Calculated properties

When the (110) surface of TaW in Pm-3m (13.8 Å film) is calculated with GGA-PBE, the DOS near E_F (about ±0.2 eV) is 0.832 states/eV per atom. We ran PBE+D3 on AlB₂N₂P(100) in Imm2 (3.8 Å film) and found that its DOS near E_F (about ±0.2 eV) is 0.386 states/eV per atom. We ran GGA-PBEsol on the (100) face of umangite (Cu₃Se₂) (12.5 Å film) and found that its DOS near E_F (about ±0.2 eV) is 0.685 states/eV per atom. We ran vdW-DF-C09 on C54 titanium disilicide(100) in Fddd (9.5 Å film) and found that its DOS near E_F (about ±0.2 eV) is 0.549 states/eV per atom. When a sheet of ReSTe in P63mc (1 layer) is calculated with PBE+D3(BJ), the DOS near E_F (about ±0.2 eV) is 0.741 states/eV per atom. We ran GGA-PBEsol on TiTaGe₂Si₂ in C2 and found that its DOS near E_F (about ±0.2 eV) is 0.285 states/eV per atom. We ran GGA-PBEsol on La₂Ni₂In(100) in P4/mbm (11.3 Å film) and found that its DOS near E_F (about ±0.2 eV) is 0.776 states/eV per atom. When the (001) surface of ZnSb2 in Pa-3 (16.4 Å film) is calculated with LDA, the DOS near E_F (about ±0.2 eV) is 0.417 states/eV per atom. We ran rev-vdW-DF2 on FeCoSeTe in Pmm2 and found that its DOS near E_F (about ±0.2 eV) is 0.546 states/eV per atom and its mean carrier speed at the Fermi energy is 3.234 10⁵ m/s. When TaW₂(001) in Fmmm (20.2 Å film) is calculated with GGA-PBE, the DOS near E_F (about ±0.2 eV) is 0.548 states/eV per atom. We ran LDA on W₂Mo in Fmmm and found that its DOS near E_F (about ±0.2 eV) is 0.519 states/eV per atom and its mean carrier speed at the Fermi energy is 7.591 10⁵ m/s. When the (001) surface of Ta2V in Fmmm (13.3 Å film) is calculated with LDA, the DOS near E_F (about ±0.2 eV) is 1.311 states/eV per atom. We ran GGA-PBEsol on VNbO₄ in Imm2 and found that its DOS near E_F (about ±0.2 eV) is 0.252 states/eV per atom, its spin polarization around the Fermi energy is 75.36 % and its largest local spin magnetic moment μ_spin is 1.155 μ_B. When Ti₂HfCN₂(010) in Imm2 (6.5 Å film) is calculated with GGA-PBE, the DOS near E_F (about ±0.2 eV) is 0.353 states/eV per atom. When LiMgPdSn-type VFeCoAl(110) (6.0 Å film) is calculated with AM05, the DOS near E_F (about ±0.2 eV) is 0.850 states/eV per atom, the spin polarization around the Fermi energy is -6.29 % and the largest local spin magnetic moment μ_spin is 0.598 μ_B. When the (110) surface of Mo in Im-3m (19.8 Å film) is calculated with optB88-vdW, the DOS near E_F (about ±0.2 eV) is 0.783 states/eV per atom.